Calculated properties

Within PET-OMat-S (machine-learned potential), monoclinic Sc3S4 [#12] is found to have a formation energy of -2.0 eV/atom. rhombohedral In6GaP7 [#146] was studied in MACE-MPA-0 (machine-learned potential), where its formation energy equals -0.3 eV/atom. cubic BaSrLiRuO6 [#216] was studied in DFT (r2SCAN), where its formation energy equals -2.1 eV/atom. Within DFT-PBEsol, orthorhombic NiPtSi4 [#18] is found to have a formation energy of -0.4 eV/atom. Within DFT (r2SCAN), tetragonal Ti2TaAl [#123] is found to have a formation energy of -0.2 eV/atom. monoclinic Au2HgSiSSe3 [#8] was studied in r²SCAN-L, where its formation energy equals -0.2 eV/atom. Within DFT (r2SCAN), Cr2Ru3Ga [P4/mmm] (remark: doubtful: it includes the strain energy of another functional's geometry) is found to have a formation energy of -0.1 eV/atom. Ru4NiGe5 [C2/m] was studied in SevenNet-l3i5 (machine-learned potential), where its formation energy equals -0.2 eV/atom.